Calculated properties

When Sn on Hf's site next to Y on Hf's site in monoclinic HfO2 (space group P21/c) (charge -1, atom: Sn with 7 O at 1.99 to 2.56 Å, part of the defect) is calculated with PBEsol ΔSCF on r²SCAN geometries (remark: such values missed their lab check, which had only other elements), the Sn 3d core-level binding energy shift relative to substitutional Sn on the Hf site in charge state 0 is -0.25 eV.
When Pt on Si's site next to Sn on Si's site in diamond cubic Si (space group Fd-3m) (charge 0, atom: Sn with 3 Si at 2.56 Å and 1 Pt at 2.58 Å, part of the defect) is calculated with PBEsol ΔSCF on r²SCAN geometries (remark: such values missed their lab check, which had only other elements; the ground state's spin is unsure; one k-point can split like atoms by about 0.3 eV; less sure, as charge may have moved towards the hole), the Sn 3d core-level binding energy shift relative to substitutional Sn on the Si site in charge state 0 is 0.18 eV.
When the complex formed by Mg incorporated on the In sublattice and Sn incorporated on the In sublattice in zinc-blende InP (space group F-43m) (charge 0, atom: Sn with 4 P at 2.50 to 2.53 Å, part of the defect) is calculated with PBEsol ΔSCF on r²SCAN geometries (remark: such values missed their lab check, which had only other elements; one k-point can split like atoms by about 0.3 eV), the Sn 3d core-level binding energy shift relative to substitutional Sn on the In site in charge state +1 is -0.26 eV.
When the complex formed by a substitutional P impurity and a substitutional Sn impurity in Ge-I (at the measured lattice, charge +1, atom: Sn with 1 P at 2.56 Å and 3 Ge at 2.59 to 2.60 Å, part of the defect) is calculated with PBEsol ΔSCF on r²SCAN geometries (remark: such values missed their lab check, which had only other elements; one k-point can split like atoms by about 0.3 eV), the Sn 3d core-level binding energy shift relative to substitutional Sn on the Ge site in charge state 0 is 0.53 eV.